crystal	space group	system	functional	remark	result
NbRu3Ge2	P4/mmm	(110) surface, 10.6 Å film	HSE06	-	computed band-gap energy 0.00 eV
tetragonal AlWTaTi(110)	P4mm	9.2 Å thick	HSE06	doubtful: it includes the strain energy of another functional's geometry	γ_surf 2.55 J m-2
tetragonal Al2Co3Ti5	P4/mmm	-	r2SCAN	-	spin polarization near the Fermi level 38.91 %; maximum local spin moment 1.468 Bohr magnetons
monoclinic Ir4Ta2ScYP4	Pm	-	HSE06	-	mean nearest-neighbour (NN) distance of phosphorus for a coordination number of 4 2.588 angstrom
GaPdMg	-	slab model of the (10-10) surface, ~8 Å thick, indexed on the ordered crystal's axes, outermost Ga replaced by Al	HSE06	-	DOS near EF (about ±0.2 eV) 0.335 states/eV per atom
monoclinic GaAgOS	P21/c	-	PBEsol	-	cell volume per atom 17.9 Å³/atom
Ba2AuO2Br	R-3m	-	HSE06	-	computed largest eigenvalue gap in the neighborhood of the Fermi level 3.550 eV; computed HOMO-LUMO gap 3.550 eV
tetragonal Rh2UGe2(100)	P4/nmm	8.3 Å thick	r2SCAN	not the ground state	DOS near EF (about ±0.2 eV) 0.733 states/eV per atom; spin polarization near the Fermi level 33.66 %; maximum local spin moment 2.271 Bohr magnetons
hexagonal Zn6AuPd2(10-10)	P-62m	19.1 Å thick	PBEsol	-	DOS near EF (about ±0.2 eV) 0.329 states/eV per atom
Pb3Sn2SeTe4	Cm	neutral Se-on-Sn antisite (site 2 of 2), 30-atom cell, from the pure elements	WC	doubtful: it includes the strain energy of another functional's geometry	formation enthalpy 1.77 eV
Cu2GeSTe2	Cm	-	PET-OMat-S (machine-learned potential)	-	cell volume per atom 24.4 Å³/atom
Heusler ZrAu2In	Fm-3m	Cu substituting for Au, 1 in 16	PBEsol	-	DOS near EF (about ±0.4 eV) 0.362 states/eV per atom
orthorhombic TaSr2RbO5	Immm	-	PBEsol	-	computed band-gap energy 3.42 eV
rhombohedral CoRh4(11-20)	R-3m	7.9 Å thick	PBEsol	-	net magnetic moment μ 0.44 Bohr magnetons per atom
orthorhombic Nb8AsP7	Cmm2	As_{P}× center (site 4 of 4), vs. pure elements, 32 atoms/cell	PBEsol	-	formation enthalpy 0.70 eV
monoclinic Sn2Si5C	Cm	-	PBEsol	-	cell volume per atom 20.1 Å³/atom